Simulation summary

Calculations on the (100) surface of ThCu2Si2 (I4/mmm) (4.1 Å film) with DFT (LDA) (remark: doubtful: it includes the strain energy of another functional's geometry) yield a surface energy of 1.88 J/m².
Calculations on a (100) slab of orthorhombic TiGeSi (#43) (3.7 Å film) with DFT-r2SCAN (remark: doubtful: it includes the strain energy of another functional's geometry) yield a surface energy of 1.64 J/m².
With DFT-PBEsol, we obtain for a (110) slab of diaspore (HAlO₂) (4.1 Å film) (remark: doubtful: it includes the strain energy of another functional's geometry) a surface energy of 1.35 J/m². As measured, HAlO2 (boehmite, Cmcm) has a mean surface energy of 0.5 J/m² (surface enthalpy).
With DFT (LDA), we obtain for the (100) surface of beta-Sn (I41/amd) (11.9 Å film) (remark: doubtful: it includes the strain energy of another functional's geometry) a surface energy of 0.60 J/m². In the lab, Sn (I41/amd) shows a mean surface energy of 0.685 J/m² (solid-vapour, at the melting point).
Calculations on the (010) surface of orthorhombic PtSi (Pnma) (9.0 Å film) with DFT-PBE (remark: doubtful: it includes the strain energy of another functional's geometry) yield a surface energy of 1.43 J/m².
Calculations on a (010) slab of orthorhombic WHfO₄ (#47) (10.3 Å film) with optB86b-vdW (remark: doubtful: it includes the strain energy of another functional's geometry) yield a surface energy of 1.42 J/m².
With DFT-r2SCAN, we obtain for a (001) slab of cubic In (indium metal) (#229) (5.7 Å film) (remark: doubtful: it includes the strain energy of another functional's geometry) a surface energy of 0.47 J/m². When In (phase not stated) is measured, the mean surface energy is 0.674 J/m² (high temperature, printed temperature unit doubtful).
With PW91, we obtain for a (100) slab of orthorhombic Ga₂NP (#31) (7.0 Å film) (remark: doubtful: it includes the strain energy of another functional's geometry) a surface energy of 0.61 J/m².
With SevenNet-l3i5 (machine-learned potential), we obtain for a (010) slab of orthorhombic TiSi (titanium monosilicide) (#65) (12.3 Å film) a surface energy of 1.22 J/m².
Calculations on a (112̄0) slab of trigonal WSi₃C₄ (#156) (6.2 Å film) with PET-MAD-S 1.6 (machine-learned potential) yield a surface energy of 2.58 J/m².
With DFT-PBE, we obtain for the (11-20) surface of TaMoCN (P3m1) (4.4 Å film) a surface energy of 2.73 J/m².
With DFT-PBE, we obtain for a (110) slab of tetragonal NiCuAl₂ (#123) (6.2 Å film) a surface energy of 1.29 J/m².
With DFT-r2SCAN, we obtain for a (100) slab of tetragonal MgSc₂Ga₂ (#127) (10.8 Å film) a surface energy of 1.56 J/m².
With DFT-r2SCAN, we obtain for the (100) surface of Nb2CN (Imm2) (7.5 Å film) (remark: doubtful: it includes the strain energy of another functional's geometry) a surface energy of 2.86 J/m².
Calculations on a (110) slab of tetragonal Li₃Ag₂ (#123) (6.7 Å film) with DFT-PBEsol yield a surface energy of 0.72 J/m².
Calculations on the (10-10) surface of MoAl5 (P6322) (4.2 Å film) with MACE-MPA-0 (machine-learned potential) yield a surface energy of 1.84 J/m².
Calculations on a (101̄0) slab of InN (indium mononitride) (12.3 Å film) with DFT-PBEsol yield a surface energy of 1.37 J/m².
Calculations on a (112̄0) slab of trigonal NbWCN (#156) (8.7 Å film) with DFT (LDA) (remark: doubtful: it includes the strain energy of another functional's geometry) yield a surface energy of 3.69 J/m².
With DFT (LDA), we obtain for the (100) surface of SnGeO4 (Pmn21) (9.3 Å film) a surface energy of 2.00 J/m².
Calculations on a (112̄0) slab of rhombohedral CdZnSSe (#160) (8.0 Å film) with DFT-PBEsol yield a surface energy of 0.29 J/m².
With DFT-PBEsol, we obtain for a (010) slab of orthorhombic Ir₃Pt (#59) (7.7 Å film) a surface energy of 3.01 J/m².
With DFT-r2SCAN, we obtain for a (100) slab of tetragonal AlSc₄N₅ (#87) (13.9 Å film) a surface energy of 1.82 J/m².
Calculations on a (001) slab of rutile-type ruthenia (7.7 Å film) with DFT-PBE (remark: doubtful: it includes the strain energy of another functional's geometry) yield a surface energy of 1.77 J/m².
With DFT-PBE, we obtain for a (101̄0) slab of rhombohedral TaAl (#166) (4.2 Å film) a surface energy of 1.84 J/m².
Calculations on a (100) slab of tetragonal lanthanum oxide chloride (4.1 Å film) with SevenNet-l3i5+D3(BJ) (machine-learned potential) yield a surface energy of 0.61 J/m².
With MACE-MPA-0 (machine-learned potential), we obtain for a (010) slab of orthorhombic ZrMoIr₂Si₂ (#26) (7.2 Å film) a surface energy of 2.36 J/m².
Calculations on a (010) slab of monoclinic Zn₂SSe (#8) (7.8 Å film) with MACE-MPA-0 (machine-learned potential) yield a surface energy of 0.30 J/m².
With MACE-MPA-0+D3(BJ) (machine-learned potential), we obtain for a (110) slab of ZnSe (zinc monoselenide) (8.0 Å film) a surface energy of 0.55 J/m². When it is measured, the surface energy is 0.6 J/m² ((110) face, fracture energy, fracture experiments).
Calculations on a (110) slab of tetrataenite (NiFe) (3.5 Å film) with DFT-PBEsol yield a surface energy of 2.73 J/m².
With r2SCAN+rVV10, we obtain for the (0001) surface of alpha-quartz SiO2 (P3121) (11.0 Å film) (remark: doubtful: it includes the strain energy of another functional's geometry) a surface energy of 2.59 J/m². In experiments on SiO2 (quartz, P3121), the mean surface energy is 0.78 J/m² (powder).
With optB88-vdW, we obtain for a (101̄0) slab of trigonal TaMoN₂ (#164) (5.0 Å film) (remark: doubtful: it includes the strain energy of another functional's geometry) a surface energy of 2.19 J/m².
Calculations on a (112̄0) slab of trigonal WMo₂CrN₄ (#164) (5.6 Å film) with DFT-PBE (remark: doubtful: it includes the strain energy of another functional's geometry) yield a surface energy of 2.24 J/m².